First-principles data

| compound | space group | theory | result |
|---|---|---|---|
| Cu1 La4 O1 P4 | C2/m, monoclinic | r²SCAN+rVV10 | magnetic moment 0.00 μ_B/atom |
| Mo1 Sc1 | Pm$\bar{3}$m, cubic | DFT-r2SCAN | highest magnetic moment on any atom 1.36 μB; volume magnetization μ$_{0M}$ 0.00 T; magnitude of the spin polarization at the Fermi level 0.00 %; energy of the lowest non-ferromagnetic order relative to the ferromagnetic state -15.8 meV per magnetic atom |